Computed values

rhombohedral bismuth telluride; r²SCAN+U+rVV10; magnetic moment per atom: 0.0 μB/atom
(211)-oriented Ta<sub>2</sub>MoIr surface (space group P4<sub>2</sub>/mmc); r2SCAN; vacuum work function: 4.3 eV
BaP8 (space group P-1); r²SCAN+rVV10; ρ<sub>calc</sub>: 3.22 g/cm³; energy above the convex hull of competing phases: -3 meV per atom; crystal binding energy relative to isolated atoms: 3.81 eV per atom
HoCuGe (space group P6<sub>3</sub>mc); r2SCAN; shear modulus: 60 GPa; tensile modulus: 149 GPa